Simulation summary

When trigonal Nb3ICl7 (P3m1) is calculated with r2SCAN+rVV10 shifted to the HSE06 gap, the calculated onset above band gap is 0.22 eV, the onset of direct absorption at 10 per μm is 1.30 eV, the direct absorption at 589 nm is 12 per μm and the efficiency of an ideal solar cell 0.5 μm thick by direct absorption is 21.5 %.